Calculated properties

gaseous BH2(CF3) (name: (trifluoromethyl)borane) was studied in binary-encounter-Bethe (BEB) theory on G0W0 levels//ωB97X-D3(BJ) (remark: not checked against measurements), where its electron energy at which the ionization cross section peaks equals 104 eV.